Computed values

Within PBE+U, VMnO4 [Imma] is found to have a formation energy per atom of -2.19 eV/atom. Within AM05, SnMgN2 [R3m] is found to have a formation energy per atom of -0.33 eV/atom.